A neutral N vacancy (next to 3 In and 3 Sc) in InScAlN3 in P3m1 (24-atom cell) was studied in GGA-PBEsol, where its calculated width of the largest electronic gap close to E_F equals 1.263 eV and its calculated E_gap (HOMO-LUMO) equals 0.000 eV. A neutral Sn-on-Si antisite (next to 1 Ge and 3 Sn) in Sn2Ge3Si3 in Pm (32-atom cell, from the pure elements) was studied in GGA-PBE, where its E_f equals 0.4 eV. The Si_P defect in Ag5PS4Cl2 in Amm2 (1/4 substitution) was studied in r²SCAN, where its energy of substitution equals -0.6 eV. Within GGA-PBEsol, FeGa3(100) in P4_2/mnm (6.2 Å thick) (remark: doubtful) is found to have an average nearest-neighbor distance ⟨d_NN⟩ of 2.369 angstrom, a distance between the top and bottom atomic planes of the slab of 4.800 angstrom and a shortest interatomic distance of 2.181 angstrom.